Calculated properties

crystal & system & theory & remark & result \\
\hline
atomic Rh adsorbed on Rh(111) & - & optB88-vdW//rev-vdW-DF2 & the same calculation in rev-vdW-DF2 missed its lab check & formation energy against Rh(s) 1.47 eV \\
self-trapped holes (a peroxide at charge +2) in amorphous Ga-Zn oxide (Ga:Zn = 5:1) & on atoms within a few Å of an O site at the top of the valence band, originally bonded to Ga at 1.90 Å, Ga at 1.90 Å, Zn at 2.07 Å, Ga at 2.29 Å, Fermi level at the conduction band minimum, against the perfect film & HSE06 (relaxed in HSE06) & a learned potential made the glass; not checked against measurements, and a related check on crystals missed; one site in one model & E_f (q = +2) 4.94 eV; E_f (q = +1) 2.83 eV \\